When the gas-phase conversion of RhCl(CO)2 to RhI(CO)2 via protonolysis by HI with release of HCl is calculated with r2SCAN-D4//ωB97X-D3(BJ) (remark: the same calculation in ωB97M-V missed its lab check on transition metals' reaction enthalpies), the ΔH of reaction at 298 K is -27.6 kJ mol⁻¹.

We ran PW6B95-D3(BJ)//ωB97X-D3(BJ) on the abstraction reaction ZnCl2 + SiCl3 → ZnCl + SiCl4 in the gas phase and found that its ΔH of reaction at 298 K is -29.0 kJ mol⁻¹.

We ran PBE0-D3(BJ) on the gas-phase reaction W(NtBu)2(OtBu)2 → W(NtBu)2(OH)(OtBu) + Me2C=CH2 (remark: not checked against measurements) and found that its enthalpy change of the reaction at 298 K is 81.5 kJ mol⁻¹ and its reaction entropy change at 298 K, 1 bar is 200 J/(mol K).

When the ligand-exchange reaction Ir(acac)(CO)2 + SiH2Cl2 → IrCl(CO)2 + SiH2ClOC(CH3)(CHC(CH3)(O)) in the gas phase (acac: acetylacetonate) is calculated with PBE0-D3(BJ)//ωB97X-D3(BJ) (remark: not checked against measurements), the ΔH of reaction at 298 K is 98.2 kJ mol⁻¹.

We ran RPBE//PBE0-D3(BJ) on the gas-phase reaction CH3NNH → CH3NN + H (remark: not checked against measurements) and found that its molar reaction enthalpy at 298 K is 248.0 kJ mol⁻¹.

We ran PW6B95-D3(BJ)//ωB97X-D3(BJ) on the gas-phase reaction HF + Si(O)(OSiH3)2 → SiF(OH)(OSiH3)2 (second reactant: a molecular model of a silanone, which is an Si=O; surface modeled: silica) (remark: not checked against measurements) and found that its ΔH of reaction at 298 K is -335.5 kJ mol⁻¹.

We ran ωB97M-V//ωB97X-D3(BJ) on the vapor-phase reaction of the amidinate Ir(Me-amd)(CO)2 with SiH4 yielding IrH(Me-amd)(SiH3)(CO)2 (Me-amd: N,N'-dimethylacetamidinate) (remark: this method missed its lab check on transition metals' reaction enthalpies) and found that its ΔH of reaction at 298 K is -61.2 kJ mol⁻¹, its reaction Gibbs free energy (T = 100 °C, p = 1 bar) is -5.6 kJ mol⁻¹, its reaction Gibbs free energy (T = 200 °C, p = 1 bar) is 9.4 kJ mol⁻¹, its reaction Gibbs free energy (T = 300 °C, p = 1 bar) is 24.3 kJ mol⁻¹ and its reaction Gibbs free energy (T = 400 °C, p = 1 bar) is 39.0 kJ mol⁻¹.

When the gas-phase reaction Ir(C2H4)2Cp → Ir(C2H4)2 + Cp is calculated with optB88-vdW//PBE0-D3(BJ) (remark: not checked against measurements), the molar reaction enthalpy at 298 K is 324.9 kJ mol⁻¹.

When the gas-phase reaction MoCp(CO)2(NO) → Mo(CO)2(NO) + Cp is calculated with PBE0-D3(BJ) (remark: not checked against measurements), the molar reaction enthalpy at 298 K is 485.0 kJ mol⁻¹ and the ΔS at 298 K and 1 bar is 214 J/(mol K).

We ran ωB97M-V//ωB97X-D3(BJ) on the gas-phase reaction C6H5NH2 + Si(OH)3(Si(OH)3) → SiH(OH)3 + Si(OH)3(NHC6H5) (second reactant: a molecular model of an oxygen vacancy, which is an Si-Si bond; surface modeled: silica) (remark: not checked against measurements) and found that its ΔH of reaction at 298 K is -99.0 kJ mol⁻¹, its reaction Gibbs free energy (T = 100 °C, p = 1 bar) is -100.9 kJ mol⁻¹, its reaction Gibbs free energy (T = 200 °C, p = 1 bar) is -101.2 kJ mol⁻¹, its reaction Gibbs free energy (T = 300 °C, p = 1 bar) is -101.5 kJ mol⁻¹ and its reaction Gibbs free energy (T = 400 °C, p = 1 bar) is -101.7 kJ mol⁻¹.

When the gas-phase reaction Rh(EtCp)(C2H4)2 + NH3 → Rh(NH2)(C2H4)2 + EtCpH is calculated with PBE0-D3(BJ) (remark: not checked against measurements), the enthalpy change of the reaction at 298 K is 206.1 kJ mol⁻¹ and the reaction entropy change at 298 K, 1 bar is 48 J/(mol K).

We ran ωB97M-V//PBE0-D3(BJ) on the gas-phase reaction TeHEt → Te + C2H6 (remark: not checked against measurements; spin-orbit coupling is treated only roughly) and found that its enthalpy change of the reaction at 298 K is 61.6 kJ mol⁻¹, its ΔrG (298 K, 1 bar) is 33 kJ mol⁻¹, its ΔrG (500 K, 1 bar) is 14 kJ mol⁻¹ and its ΔrG (700 K, 1 bar) is -4 kJ mol⁻¹.

When the gas-phase reaction RuO4 + SiF(OSiH3)3 → RuO3(OSi(OSiH3)3)F (second reactant: a molecular model of a fluoride; surface modeled: silica) is calculated with PBE0-D3(BJ)//ωB97X-D3(BJ) (remark: not checked against measurements; a species has a lower, rearranged form), the ΔH of reaction at 298 K is 142.4 kJ mol⁻¹.

We ran optB88-vdW//PBE0-D3(BJ) on the gas-phase reaction Ru(CH3)Cp(CO)2 → Ru(CH3)(CO)2 + Cp (remark: not checked against measurements) and found that its molar reaction enthalpy at 298 K is 406.5 kJ mol⁻¹.

When the gas-phase reaction Bi(OMe)3 + NH3 → Bi(NH2)(OMe)2 + MeOH is calculated with ωB97M-V//PBE0-D3(BJ) (remark: not checked against measurements), the enthalpy change of the reaction at 298 K is 34.1 kJ mol⁻¹, the ΔrG (298 K, 1 bar) is 24 kJ mol⁻¹, the ΔrG (500 K, 1 bar) is 18 kJ mol⁻¹ and the ΔrG (700 K, 1 bar) is 12 kJ mol⁻¹.

We ran PBE0-D3(BJ) on the gas-phase reaction SiF2(CH3)2 → SiF2(CH2)(CH3) + H (remark: not checked against measurements) and found that its molar reaction enthalpy at 298 K is 416.4 kJ mol⁻¹ and its ΔS at 298 K and 1 bar is 132 J/(mol K).

When the gas-phase reaction SiH2F2 → SiF2 + H2 is calculated with optB88-vdW//PBE0-D3(BJ) (remark: not checked against measurements), the molar reaction enthalpy at 298 K is 121.1 kJ mol⁻¹.

We ran ωB97M-V//PBE0-D3(BJ) on the gas-phase reaction Al(N(CH3)2)Br2 → Al(N(CH3)2)Br + Br (remark: not checked against measurements) and found that its molar reaction enthalpy at 298 K is 424.4 kJ mol⁻¹.

We ran r2SCAN-D4//PBE0-D3(BJ) on the gas-phase reaction Zr(NiPr2)4 → ZrH(NiPr2)3 + iPrN=CMe2 (remark: not checked against measurements) and found that its enthalpy change of the reaction at 298 K is 122.1 kJ mol⁻¹.

We ran rev-vdW-DF2//PBE0-D3(BJ) on the gas-phase reaction Al(N(CH3)2)2(Me-amd) → AlH(N(CH3)2)(Me-amd) + CH3NCH2 (Me-amd: N,N'-dimethylacetamidinate) (remark: not checked against measurements) and found that its molar reaction enthalpy at 298 K is 152.1 kJ mol⁻¹.

When the gas-phase reaction SiCl3OC(CH3)(CHC(CH3)(O)) → CH3C(O)CHCCH2 + SiCl3OH is calculated with ωB97M-V//PBE0-D3(BJ) (remark: not checked against measurements), the molar reaction enthalpy at 298 K is 128.2 kJ mol⁻¹.

When the gas-phase reaction Al(Me-amd)Cl2 → Al(CH3)Cl2 + CH3NCNCH3 (Me-amd: N,N'-dimethylacetamidinate) is calculated with ωB97M-V//PBE0-D3(BJ) (remark: not checked against measurements), the molar reaction enthalpy at 298 K is 282.1 kJ mol⁻¹.

We ran r2SCAN-D4//PBE0-D3(BJ) on the gas-phase reaction Mo(acac)3 → Mo(CH3C(O)CHC(CH2)O)(acac)2 + H (acac: acetylacetonate) (remark: not checked against measurements) and found that its molar reaction enthalpy at 298 K is 328.4 kJ mol⁻¹.

We ran r2SCAN-D4//PBE0-D3(BJ) on the gas-phase reaction Al(N(CH3)2)2(iPr-amd) → Al(N(CH3)2)2 + iPr-amd (iPr-amd: N,N'-diisopropylacetamidinate) (remark: not checked against measurements) and found that its molar reaction enthalpy at 298 K is 471.0 kJ mol⁻¹.

When the abstraction reaction NbCl5 + SiH3 → NbCl4 + SiH3Cl in the gas phase is calculated with r2SCAN-D4//ωB97X-D3(BJ) (remark: the same calculation in ωB97M-V missed its lab check on transition metals' reaction enthalpies), the ΔH of reaction at 298 K is -137.5 kJ mol⁻¹.

We ran PBE0-D3(BJ) on the gas-phase reaction Rh(C2H4)2Cp → Rh(C2H4)2 + Cp (remark: not checked against measurements) and found that its molar reaction enthalpy at 298 K is 330.2 kJ mol⁻¹ and its ΔS at 298 K and 1 bar is 197 J/(mol K).

When the gas-phase reaction GeCl3(OiPr) → GeHCl3 + Me2CO is calculated with ωB97M-V//PBE0-D3(BJ) (remark: not checked against measurements), the enthalpy change of the reaction at 298 K is 85.2 kJ mol⁻¹, the ΔrG (298 K, 1 bar) is 33 kJ mol⁻¹, the ΔrG (500 K, 1 bar) is -4 kJ mol⁻¹ and the ΔrG (700 K, 1 bar) is -41 kJ mol⁻¹.

We ran PBE0-D3(BJ) on the gas-phase reaction Sr(C5Me5)2 + HF → Sr(C5Me5)F + C5Me5H (remark: not checked against measurements) and found that its enthalpy change of the reaction at 298 K is -19.5 kJ mol⁻¹ and its reaction entropy change at 298 K, 1 bar is 33 J/(mol K).

We ran ωB97M(2)//PBE0-D3(BJ) on the gas-phase reaction AlCl3 + HF → AlFCl2 + HCl and found that its enthalpy change of the reaction at 298 K is -23.6 kJ mol⁻¹.

When the gas-phase reaction In(iPr)3 → InH(iPr)2 + propene is calculated with r2SCAN-D4//PBE0-D3(BJ) (remark: not checked against measurements), the enthalpy change of the reaction at 298 K is 81.6 kJ mol⁻¹.

We ran ωB97M-V//ωB97X-D3(BJ) on the gas-phase conversion of InF3 to InF2I via protonolysis by HI with release of HF and found that its ΔH of reaction at 298 K is -92.7 kJ mol⁻¹, its reaction Gibbs free energy (T = 100 °C, p = 1 bar) is -93.5 kJ mol⁻¹, its reaction Gibbs free energy (T = 200 °C, p = 1 bar) is -93.6 kJ mol⁻¹, its reaction Gibbs free energy (T = 300 °C, p = 1 bar) is -93.7 kJ mol⁻¹ and its reaction Gibbs free energy (T = 400 °C, p = 1 bar) is -93.7 kJ mol⁻¹.

We ran PW6B95-D3(BJ)//ωB97X-D3(BJ) on the gas-phase reaction MoOF4 + Si(O)(OSiH3)2 → MoO(OSiF(OSiH3)2)F3 (second reactant: a molecular model of a silanone, which is an Si=O; surface modeled: silica) (remark: not checked against measurements; the new group bends back onto the metal, which a surface may not allow) and found that its ΔH of reaction at 298 K is -348.9 kJ mol⁻¹.